Simulation summary

vdW-DF2 predicts that a (11-20)-oriented intermetallic CaNi2Ga surface in P63/mmc, no. 194 (thickness t = 10.2 Å) (remark: doubtful: it includes the strain energy of another functional's geometry) has a surface energy γ of 0.93 J m⁻².
HSEsol gives a (110)-oriented intermetallic MgScCu2 surface in Fm-3m, no. 225 (thickness t = 8.9 Å) (remark: doubtful: it includes the strain energy of another functional's geometry) a surface energy γ of 1.35 J m⁻².
DFT-PBEsol predicts that the (100) surface of W6Mo in C2/m (9.0 Å film) has a surface energy γ of 3.78 J m⁻².
r2SCAN+SOC predicts that the (100) surface of W5Ag3 in Immm (8.3 Å film) has a surface energy γ of 2.61 J m⁻².
DFT-PBEsol predicts that a (101) slab of zinc aluminum selenide (ZnAl2Se4) in I-42m, no. 121 (thickness t = 4.9 Å) has a surface energy γ of 0.41 J m⁻².
SevenNet-l3i5+D3(BJ) (machine-learned potential) gives a (100)-oriented BaMgAsF surface in P4/nmm, no. 129 (thickness t = 6.5 Å) a surface energy γ of 0.86 J m⁻².
optB88-vdW gives a (010) slab of barium germanide (Ba3Ge4) in Immm, no. 71 (thickness t = 10.0 Å) (remark: doubtful: it includes the strain energy of another functional's geometry) a surface energy γ of 0.83 J m⁻².
DFT-HSE06 gives the (101) surface of MgMn2Rh3 in P4/mmm (11.4 Å film) (remark: doubtful: it includes the strain energy of another functional's geometry) a surface energy γ of 1.81 J m⁻².
SevenNet-l3i5 (machine-learned potential) gives a (100) slab of scandium hafnium titanium antimonide (ScHfTi2Sb2) in I4mm, no. 107 (thickness t = 3.9 Å) a surface energy γ of 1.11 J m⁻².
EAM (force field) predicts that a (110)-oriented intermetallic TaMo surface in I4/mmm, no. 139 (thickness t = 8.0 Å) has a surface energy γ of 2.50 J m⁻².
r2SCAN+SOC gives a (010) slab of palladium silicide (Pd13Si2) in P-1, no. 2 (thickness t = 12.0 Å) (remark: doubtful: it includes the strain energy of another functional's geometry) a surface energy γ of 1.62 J m⁻².
DFT-HSE06 gives the (10-11) surface of Li6UO6 in R-3m (5.2 Å film) a surface energy γ of 0.48 J m⁻².